Calculated properties

At the DFT (r2SCAN) level, the (001) face of Ag2CdSiSeS3 (space group Cm) shows a surface energy σ of 0.3 J m-2.